According to PBE, tetragonal NbZrO$_{4}$ in P4/mmm, no. 123 (+3.6% uniaxial strain along [110], other dimensions held) has an electronic density of states near the Fermi level (within about 0.2 eV) of 0.771 states/eV per atom, a ΔE vs. the undeformed cell of 20.54 meV atom⁻¹ and a uniaxial normal stress (compression negative) of 16.45 GPa.
At the PW91 level, Hg₂AsBr in R3m, #160 (in the unit cell of Hg₂AsCl) shows an electronic density of states near the Fermi level (within about 0.2 eV) of 0.103 states/eV per atom.